crystal, symmetry, functional, mean interatomic distance between titanium and its 12 nearest neighbouring atoms [Å]
orthorhombic Y₂Hf₂Zr₃Ti, "Fmm2, orthorhombic", DFT-PBE, 3.236